DFT results

When the reaction MoCp(CO)2(NO)* → MoCp(CO)(NO)* + CO* on Mo(110) precovered with 11.4 H per nm² (1.75 nm² cell) is calculated with harmonic transition-state theory on rev-vdW-DF2 (remark: this method missed its lab check on clean surfaces' barriers; an adsorbed state may be short-lived; the barrier may be too high, as the path starts above the reactants' lowest state; may be too fast, as any rise to the separated fragments isn't counted), the log10 of the forward rate coefficient in s⁻¹ at 200 °C is 0.9, the log10 of the forward rate coefficient in s⁻¹ at 300 °C is 3.0 and the log10 of the forward rate coefficient in s⁻¹ at 400 °C is 4.5.

When the reaction cyclo[C(C(CH2)(CH3))CH(O)CHC(CH2)CHCH]* + O* → cyclo[C(C(CH2)2)CH(O)CHC(CH2)CHCH]* + OH* on Ru(0001) is calculated with harmonic transition-state theory on rev-vdW-DF2 (remark: this method missed its lab check on barriers), the base-10 logarithm of the per-site forward rate constant in s⁻¹ at 200 °C and unit coverages is 2.4, the base-10 logarithm of the per-site forward rate constant in s⁻¹ at 300 °C and unit coverages is 4.2, the base-10 logarithm of the per-site forward rate constant in s⁻¹ at 400 °C and unit coverages is 5.6 and the log10 of the reverse rate coefficient in s⁻¹ per surface site at 300 °C, for unit coverages of the reacting species is 4.6.